## Mg₅Si₃ (Fmmm), Ge(Si) (5-fold site), sublattice concentration 1/12
DFT (LDA) results
N(E) within ~0.4 eV of E_F: 0.346 states/eV per atom

## Ta4SeS11 (Pm)
HSE06+D3(BJ) results
calculated energy band gap: 0.44 eV

## ErTiGe (P4/nmm), (100) surface, 4.0 Å film
DFT-PBEsol results
average nearest-neighbor distance ⟨d_NN⟩: 2.692 Å
slab thickness d between the centres of the outermost atoms: 2.253 Å
separation of the closest pair of atoms: 2.610 Å

## Sc₂ZrAl₆ (P6/mmm)
DFT-HSE06 results
calculated energy band gap: 0.00 eV